First-principles data

Crystal; Case; Theory; Remark; Result
HCOOH* + F* → HCOO* + HF* on Mo(110); -; harmonic transition-state theory on r2SCAN+rVV10//rev-vdW-DF2; the same calculation in rev-vdW-DF2 missed its lab check on barriers; "log10 of the forward rate constant in site⁻¹ s⁻¹ at 200 °C and unit coverages 8.1; log10 of the forward rate constant in site⁻¹ s⁻¹ at 300 °C and unit coverages 9.3; log10 of the forward rate constant in site⁻¹ s⁻¹ at 400 °C and unit coverages 10.1; log10 k_b (s⁻¹ per site, unit coverages) at 300 °C 13.1"
the reaction TiI3* → TiI2* + I* on Si/Ti-terminated C54-TiSi2(131) (axes a < b < c); -; harmonic transition-state theory on rev-vdW-DF2; this method missed its lab check on barriers; "log10(k_f/s⁻¹) at 200 °C 10.8; log10(k_f/s⁻¹) at 300 °C 11.1; log10(k_f/s⁻¹) at 400 °C 11.4; log10 k_b (s⁻¹ per site, unit coverages) at 300 °C 8.9"
reaction TiCl4* + SiH3* → TiCl3* + SiH3Cl* on Si-terminated TiSi(210) (axes b < c < a); -; harmonic transition-state theory on r2SCAN+rVV10//rev-vdW-DF2; the same calculation in rev-vdW-DF2 missed its lab check on barriers; "log10 of the forward rate constant in site⁻¹ s⁻¹ at 200 °C and unit coverages 3.6; log10 of the forward rate constant in site⁻¹ s⁻¹ at 300 °C and unit coverages 5.3; log10 of the forward rate constant in site⁻¹ s⁻¹ at 400 °C and unit coverages 6.4; log10 k_b (s⁻¹ per site, unit coverages) at 300 °C 5.9"
on Rh(211), the step Rh(CF3C(O)CC(CF3)O)(a) → Rh(a) + CF3C(O)CC(CF3)O(a); -; harmonic transition-state theory on RPBE//rev-vdW-DF2; an earlier saddle may be higher; "log10(k_f/s⁻¹) at 200 °C 1.6; log10(k_f/s⁻¹) at 300 °C 3.5; log10(k_f/s⁻¹) at 400 °C 4.8; log10 k_b (s⁻¹ per site, unit coverages) at 300 °C 13.1"
the reaction CH3C(C)CHC(CH)CH3* → CH3C(C)CHC(C)CH3* + H* on Ru(0001); -; harmonic transition-state theory on optB88-vdW//rev-vdW-DF2; the same calculation in rev-vdW-DF2 missed its lab check on barriers; "log10(k_f/s⁻¹) at 200 °C 12.1; log10(k_f/s⁻¹) at 300 °C 12.3; log10(k_f/s⁻¹) at 400 °C 12.5; log10 k_b (s⁻¹ per site, unit coverages) at 300 °C 8.0"
the reaction N2H4* → NH2NH* + H* on Ir(111) precovered with 1.9 (MeCp) per nm²; 1.61 nm² cell; harmonic transition-state theory on r2SCAN+rVV10//rev-vdW-DF2; the same calculation in rev-vdW-DF2 missed its lab check on clean surfaces' barriers; "log10(k_f/s⁻¹) at 200 °C 5.7; log10(k_f/s⁻¹) at 300 °C 6.8; log10(k_f/s⁻¹) at 400 °C 7.5; log10 k_b (s⁻¹ per site, unit coverages) at 300 °C 4.1"
the reaction Ta(CH3)* + H* → Ta* + CH4* on Si-terminated TaSi2(10-12); -; harmonic transition-state theory on rev-vdW-DF2; "this method missed its lab check on barriers; the saddle is only one stage's, and another may be higher; DFT didn't follow the whole path"; "log10 of the forward rate constant in site⁻¹ s⁻¹ at 200 °C and unit coverages 2.6; log10 of the forward rate constant in site⁻¹ s⁻¹ at 300 °C and unit coverages 4.4; log10 of the forward rate constant in site⁻¹ s⁻¹ at 400 °C and unit coverages 5.7; log10 k_b (s⁻¹ per site, unit coverages) at 300 °C 9.2"
CH2CHCH(a) → C2H2(a) + CH2(a) at the Si-terminated CoSi2(111) surface; -; harmonic transition-state theory on RPBE//rev-vdW-DF2; -; "log10(k_f/s⁻¹) at 200 °C 3.0; log10(k_f/s⁻¹) at 300 °C 4.8; log10(k_f/s⁻¹) at 400 °C 6.0; log10 k_b (s⁻¹ per site, unit coverages) at 300 °C 4.7"
Al(N(CH3)2)3* + RhCl3* → Al(N(CH3)2)3Cl* + RhCl2* on the Al/Rh-terminated RhAl(110) surface; -; harmonic transition-state theory on RPBE//rev-vdW-DF2; only an estimate, as no saddle converged; "log10 of the forward rate constant in site⁻¹ s⁻¹ at 200 °C and unit coverages 5.2; log10 of the forward rate constant in site⁻¹ s⁻¹ at 300 °C and unit coverages 6.3; log10 of the forward rate constant in site⁻¹ s⁻¹ at 400 °C and unit coverages 7.1; log10 k_b (s⁻¹ per site, unit coverages) at 300 °C 5.8"
elementary step chain-C6* → CCCCC* + C* on NiSi2(111) (Si termination); chain-C6: a chain of bare carbon atoms; harmonic transition-state theory on rev-vdW-DF2; "this method missed its lab check on barriers; the surface itself rearranges; no saddle, and the path may rise further"; "log10(k_f/s⁻¹) at 200 °C -4.7; log10(k_f/s⁻¹) at 300 °C -1.1; log10(k_f/s⁻¹) at 400 °C 1.4; log10 k_b (s⁻¹ per site, unit coverages) at 300 °C 13.1"
the reaction Al(CH3)2Cl* → Al(CH3)2* + Cl* on Al-terminated θ-CuAl2(001) precovered with 6.8 CH3 per nm²; 1.46 nm² cell; harmonic transition-state theory on r2SCAN+rVV10//rev-vdW-DF2; "the same calculation in rev-vdW-DF2 missed its lab check on clean surfaces' barriers; the surface itself rearranges; the layer rearranges into a higher form than its reference, and a lower one may exist; the saddle is mainly another motion than the bond's breaking"; "log10(k_f/s⁻¹) at 200 °C 3.0; log10(k_f/s⁻¹) at 300 °C 4.4; log10(k_f/s⁻¹) at 400 °C 5.4; log10 k_b (s⁻¹ per site, unit coverages) at 300 °C 8.5; common logarithm of the reaction probability per surface collision from the gas phase at 300 °C, layer blocking not included -7.7"
reaction Ni(Me-amd)* → Ni* + Me-amd* on Al/Ni-terminated NiAl(110) precovered with 12.8 Al per nm²; 0.94 nm² cell, Me-amd: N,N'-dimethylacetamidinate; harmonic transition-state theory on optB88-vdW//rev-vdW-DF2; "the same calculation in rev-vdW-DF2 missed its lab check on clean surfaces' barriers; the surface itself rearranges"; "log10(k_f/s⁻¹) at 200 °C 11.3; log10(k_f/s⁻¹) at 300 °C 11.7; log10(k_f/s⁻¹) at 400 °C 12.0; log10 k_b (s⁻¹ per site, unit coverages) at 300 °C 9.7"
surface decomposition of CH2OH* to HCHO* + H* on the Si termination of Mo3Si(110); -; harmonic transition-state theory on optB88-vdW//rev-vdW-DF2; the same calculation in rev-vdW-DF2 missed its lab check on barriers; "log10(k_f/s⁻¹) at 200 °C 6.2; log10(k_f/s⁻¹) at 300 °C 7.4; log10(k_f/s⁻¹) at 400 °C 8.2; log10 k_b (s⁻¹ per site, unit coverages) at 300 °C 7.5"
decomposition of adsorbed SiH3OC(CH3)(CHC(CH3)(O)) to adsorbed acetylacetonate and adsorbed SiH3 on the silicon-terminated (011) face of RhSi in the MnP structure (indexed with b < a < c); acac: acetylacetonate; harmonic transition-state theory on rev-vdW-DF2; "this method missed its lab check on barriers; a lower, chelated state may have been missed; DFT didn't follow the whole path"; "log10(k_f/s⁻¹) at 200 °C 5.6; log10(k_f/s⁻¹) at 300 °C 7.0; log10(k_f/s⁻¹) at 400 °C 8.0"
reaction CO* → C* + O* on Ni/Si-terminated NiSi(111) precovered with 13.0 Si per nm²; lateral cell area: 1.16 nm²; harmonic transition-state theory on rev-vdW-DF2; "this method missed its lab check on clean surfaces' barriers; the surface itself rearranges"; "log10(k_f/s⁻¹) at 200 °C 6.5; log10(k_f/s⁻¹) at 300 °C 7.5; log10(k_f/s⁻¹) at 400 °C 8.2; log10 k_b (s⁻¹ per site, unit coverages) at 300 °C -4.4; base-10 logarithm of the reactive sticking coefficient at 300 °C -6.7"
loss of one H atom from adsorbed CH3C(N)CHO to the Cu(111) surface, leaving CH3C(N)CO* and H*; -; harmonic transition-state theory on r2SCAN+rVV10//rev-vdW-DF2; the same calculation in rev-vdW-DF2 missed its lab check on barriers; "log10(k_f/s⁻¹) at 200 °C 4.6; log10(k_f/s⁻¹) at 300 °C 6.2; log10(k_f/s⁻¹) at 400 °C 7.3; log10 k_b (s⁻¹ per site, unit coverages) at 300 °C 9.5"
the reaction CH3NCH2* → CH3NCH* + H* on Al-terminated Al3Ta(110); -; harmonic transition-state theory on optB88-vdW//rev-vdW-DF2; the same calculation in rev-vdW-DF2 missed its lab check on barriers; "log10(k_f/s⁻¹) at 200 °C 3.6; log10(k_f/s⁻¹) at 300 °C 5.3; log10(k_f/s⁻¹) at 400 °C 6.6; base-10 logarithm of the reactive sticking coefficient at 300 °C 0.0"
reaction Mo((CH3)3CN)(N(CH3)2)2* → Mo((CH3)3CN)(N(CH3)2)* + N(CH3)2* on Si-terminated hexagonal MoSi2(10-11); -; harmonic transition-state theory on r2SCAN+rVV10//rev-vdW-DF2; "the same calculation in rev-vdW-DF2 missed its lab check on barriers; only an estimate, as no saddle converged"; "log10(k_f/s⁻¹) at 200 °C 6.4; log10(k_f/s⁻¹) at 300 °C 7.6; log10(k_f/s⁻¹) at 400 °C 8.4; log10 k_b (s⁻¹ per site, unit coverages) at 300 °C 0.7"
loss of one O atom from adsorbed HCO to the Al/Sc-terminated Al3Sc(111) surface, leaving CH* and O*; -; harmonic transition-state theory on r2SCAN+rVV10//rev-vdW-DF2; the same calculation in rev-vdW-DF2 missed its lab check on barriers; "log10(k_f/s⁻¹) at 200 °C 11.7; log10(k_f/s⁻¹) at 300 °C 12.0; log10(k_f/s⁻¹) at 400 °C 12.2; log10 k_b (s⁻¹ per site, unit coverages) at 300 °C -6.8"
reaction CH3CH2CH* → CH3CH2C* + H* on Si-terminated ZrSi2(021) (axes c < a < b); -; harmonic transition-state theory on r2SCAN+rVV10//rev-vdW-DF2; the same calculation in rev-vdW-DF2 missed its lab check on barriers; "log10(k_f/s⁻¹) at 200 °C 5.3; log10(k_f/s⁻¹) at 300 °C 6.6; log10(k_f/s⁻¹) at 400 °C 7.5; log10 k_b (s⁻¹ per site, unit coverages) at 300 °C 2.6"
the reaction SiCl2I* → SiCl2* + I* on Ni-terminated δ-Ni2Si(100) (axes b < a < c); -; harmonic transition-state theory on r2SCAN+rVV10//rev-vdW-DF2; "the same calculation in rev-vdW-DF2 missed its lab check on barriers; a bond is so stretched that an adsorbate may be little more than its pieces"; "log10(k_f/s⁻¹) at 200 °C 9.9; log10(k_f/s⁻¹) at 300 °C 10.4; log10(k_f/s⁻¹) at 400 °C 10.8"
reaction chain-C6* → CCCC* + C2* on Si-terminated PtSi(011) (axes b < a < c); chain-C6: a chain of bare carbon atoms; harmonic transition-state theory on RPBE//rev-vdW-DF2; -; "log10(k_f/s⁻¹) at 200 °C -12.1; log10(k_f/s⁻¹) at 300 °C -7.8; log10(k_f/s⁻¹) at 400 °C -4.7; log10 k_b (s⁻¹ per site, unit coverages) at 300 °C 2.6"
cleavage of a bond to Cl in SiCl2N(C(CH3)(NCH3))(CH3)* forming SiClN(C(CH3)(NCH3))(CH3)* and Cl* on CoSi(100) terminated by a mixed Co/Si layer; -; harmonic transition-state theory on rev-vdW-DF2; this method missed its lab check on barriers; "log10(k_f/s⁻¹) at 200 °C 5.9; log10(k_f/s⁻¹) at 300 °C 7.2; log10(k_f/s⁻¹) at 400 °C 8.1; log10 k_b (s⁻¹ per site, unit coverages) at 300 °C 10.3"